DFT results

Compound	Symmetry	Case	Functional	Remark	Result
Pd3Te2	R32, No. 155	(0001) surface plane, 5.3 Å thick film	PBEsol	-	surface energy 1.1 J/m²
FeCoPBr	Pmm2	sheet, 1 layer	rev-vdW-DF2	-	formation energy 0.0 eV per atom
Ca2SF2	-	film, in (11-20) orientation,, ~10 Å thick, indexed on the ordered crystal's axes, outermost Ca replaced by Pb	PBEsol	-	calculated smallest direct gap 2.313 eV
Hf7Zr3	Immm	(100) surface, 9.6 Å film	HSEsol	doubtful: it includes the strain energy of another functional's geometry	surface energy 1.9 J/m²
Mo2GaC MAX phase	-	tungsten-on-molybdenum substitution, 1 of 16 replaced	MACE-MPA-0 (machine-learned potential)	-	substitution energy 0.4 eV
Y8AuGe5	I-4, No. 82	gallium-on-germanium substitution (site 1 of 2), 1 of 10 replaced	PET-MAD-S 1.6 (machine-learned potential)	-	substitution energy 1.0 eV
Mg2Pt5Cu	I4/mmm, No. 139	neutral copper antisite on the magnesium site, supercell of 32 atoms	r2SCAN	-	mean outward shift of the defect site's first shell of neighbours -0.031 Å; largest shift of a host atom 0.053 Å
TlAsSe3	P21, No. 4	(1 0 0) surface plane, 14.3 Å thick film	HISS	-	ionization potential 5.2 eV
PtNi2Cu3	P-6m2, No. 187	(11-20) surface plane, 5.2 Å thick film	EAM (force field)	-	surface energy 2.0 J/m²
ScVO4	P2/c, No. 13	-	r2SCAN+rVV10	-	mean electron effective mass 3.24 electron masses
PtAuGa2	-	film, in (110) orientation,, ~9 Å thick, indexed on the ordered crystal's axes, outermost Ga replaced by Al	HSE06	-	calculated band gap 0.0 eV
Rb2NaRhBr6	P-3m1, No. 164	(11-20) surface plane, 11.0 Å thick film	r2SCAN	-	ionization potential 6.0 eV